First-principles data

D03-ordered Fe<sub>3</sub>Co(211) surface by r2SCAN -> surface energy γ 2.79 J/m²
Bi<sub>2</sub>(SeO<sub>3</sub>)<sub>3</sub>(001) surface [Pnma, #62] by r2SCAN -> surface energy γ 0.24 J/m²
double perovskite Ba2MgWO6 [Fm-3m], (210) surface by r2SCAN -> surface energy γ 1.25 J/m²
TiTe5 [Cmcm], (021) surface by r2SCAN+D4 -> surface energy γ 0.21 J/m²
Ba4Nb2O9 [P63/m], (0001) surface by r2SCAN (remark: may be polar) -> surface energy γ 1.27 J/m²
BiSc<sub>4</sub>Te<sub>3</sub>(001) surface [I4/mmm, #139] by r2SCAN+rVV10 -> surface energy γ 0.52 J/m²
In<sub>7</sub>AlP<sub>8</sub>(311) surface [F-43m, #216] by r2SCAN -> surface energy γ 0.95 J/m²
Ag2HgSnS4 [Pmn21], (110) surface by r2SCAN+rVV10 (remark: perhaps lowered by a distortion) -> surface energy γ 0.31 J/m²
Rb16Hg7MnF32 [P4/mmm], (110) surface by r2SCAN -> surface energy γ 0.25 J/m²
BaPdP<sub>2</sub>O<sub>7</sub>(001) surface [P-1, #2] by r2SCAN -> surface energy γ 0.06 J/m²
Ti5Bi [P21/m], (001) surface by r2SCAN+rVV10 -> surface energy γ 1.50 J/m²
Y<sub>2</sub>Zn<sub>2</sub>Te(10-12) surface [P-6m2, #187] by r2SCAN -> surface energy γ 0.96 J/m²
CsBaBi(101) surface [Pnma, #62] by r2SCAN+rVV10 -> surface energy γ 0.37 J/m²
Ho3RhO6 [R-3], (11-20) surface by r2SCAN -> surface energy γ 1.76 J/m²
DyPt3Si2 [Imma], (110)-oriented surface by r2SCAN -> surface energy γ 1.15 J/m²
Cr<sub>5</sub>(PO<sub>4</sub>)<sub>4</sub>(01-2) surface [P-1, #2] by r2SCAN+U+rVV10 -> surface energy γ 1.04 J/m²
Ti<sub>3</sub>SnC<sub>2</sub> MAX phase(10-12) surface by r2SCAN -> surface energy γ 1.98 J/m²
Ca<sub>3</sub>Au<sub>2</sub>Bi<sub>2</sub>(114) surface [Immm, #71] by r2SCAN -> surface energy γ 0.49 J/m²
Pt<sub>5</sub>S<sub>4</sub>(001) surface [P2<sub>1</sub>/c, #14] by r2SCAN+rVV10 -> surface energy γ 0.89 J/m²
MgZn<sub>15</sub>Be<sub>16</sub>Te<sub>32</sub>(101) surface [I-4m2, #119] by r2SCAN (remark: may be polar) -> surface energy γ 0.65 J/m²
NaAg<sub>7</sub>Cd<sub>16</sub>Ga<sub>8</sub>S<sub>32</sub>(110) surface [Cm, #8] by r2SCAN -> surface energy γ 0.36 J/m²
Hf<sub>15</sub>TiO<sub>32</sub>(100) surface [Cm, #8] by r2SCAN -> surface energy γ 1.34 J/m²
Ag<sub>16</sub>Al<sub>15</sub>SbSe<sub>8</sub>S<sub>24</sub>(1-32) surface [P1, #1] by r2SCAN -> surface energy γ 0.47 J/m²
Magnéli phase V<sub>4</sub>O<sub>7</sub>(120) surface by r2SCAN+U+rVV10 -> surface energy γ 1.24 J/m²
AgIn<sub>2</sub>AsS<sub>2</sub>(001) surface [I-4m2, #119] by r2SCAN -> surface energy γ 0.26 J/m²
AcSn<sub>5</sub>(103) surface [Immm, #71] by r2SCAN -> surface energy γ 0.47 J/m²
V2GeC [P63/mmc], (0001) surface by r2SCAN -> surface energy γ 2.17 J/m²
K<sub>2</sub>Ag<sub>4</sub>In<sub>3</sub>(001) surface [C2/m, #12] by r2SCAN -> surface energy γ 0.30 J/m²
α-rhombohedral B(02-21) surface by r2SCAN -> surface energy γ 2.34 J/m²
Ba<sub>8</sub>Sr<sub>7</sub>TcO<sub>2</sub>(O<sub>2</sub>)<sub>15</sub>(11-1) surface [P1, #1] by r2SCAN (remark: perhaps lowered by a distortion) -> surface energy γ 0.31 J/m²
Zr<sub>2</sub>FeGa<sub>8</sub>(001) surface [P4/mmm, #123] by r2SCAN -> surface energy γ 1.23 J/m²
Tm<sub>5</sub>In<sub>3</sub>(11-22) surface [P6<sub>3</sub>/mcm, #193] by r2SCAN -> surface energy γ 1.10 J/m²